First-principles data

compound  space group  method  result
HgAuAgSiTe₄  I4̄  DFT-LDA  highest zone-centre vibration of the computed cell 339.1 cm⁻¹; energy of mixing from Ag2HgSiTe4 and Au2HgSiTe4 in the I-42m structure 1.023 meV/atom
In3GaPSbAs2  Pm  r2SCAN meta-GGA  highest zone-centre vibration of the computed cell 312.2 cm⁻¹; energy of mixing from In3GaPAs3 and In3GaPSb3 in the Pmm2 structure 16.16 meV/atom
In2TeS  Cm  PET-MAD-S 1.6+D3(BJ) (machine-learned potential)  highest zone-centre vibration of the computed cell 265.1 cm⁻¹
Y6Tl2SiC  Fm-3m  DFT (PBEsol)  highest zone-centre vibration of the computed cell 427.2 cm⁻¹
chalcopyrite SnMgP₂  -  PBE+D3  highest zone-centre vibration of the computed cell 368.7 cm⁻¹
stannic oxide (SnO₂)  P4₂/nmc  r2SCAN+D3(BJ)  highest zone-centre vibration of the computed cell 742.5 cm⁻¹
fluorite-type platinum dialuminide  -  DFT (PBEsol)  highest zone-centre vibration of the computed cell 323.8 cm⁻¹
Pb₃SnC₂Ge₂  R3m  PET-MAD-S 1.6 (machine-learned potential)  highest zone-centre vibration of the computed cell 567.6 cm⁻¹